First-principles data

compound & symmetry & system & functional & result \\
\hline
RuPdF$_{6}$ & R-3 & - & PBEsol+DMFT & calculated band-gap energy 1.55 eV \\
KAsTi2O6 & Amm2 & at 6 GPa & GGA-PBEsol & volume 11.5 Å³ per atom \\